First-principles data

Within HSE06, Al incorporated on the Ga sublattice next to an O self-interstitial in monoclinic IGZO in P2/m (Ga and Zn ordered in rows, charge +1, spin 1/2, about Cs symmetry, nucleus: Ga with 5 O at 1.89 to 2.06 Å, 4.28 Å from the atom with the most spin) is found to have a nuclear quadrupole coupling constant (NQCC) of gallium-69 of 14.2 MHz, an EFG asymmetry parameter η of 0.05 and a spin density integrated over the atom's Voronoi cell of 0.000 electrons.